{"compound": "the gas-phase reaction Zr(NMe2)3(iPr-amd) → Zr(NMe2)3 + iPr-amd", "system": "iPr-amd: N,N'-diisopropylacetamidinato", "method": "PBE0-D3(BJ)", "shortest Zr-N distance to the leaving ligand in the reactant [Å]": 2.229, "longest Zr-N distance to the leaving ligand in the reactant [Å]": 2.328, "total Wiberg-Mayer bond order to the leaving ligand": 0.92, "Bader charge on the leaving ligand in the reactant [e]": -0.67, "electronic dissociation energy to unrelaxed fragments [kJ/mol]": 519}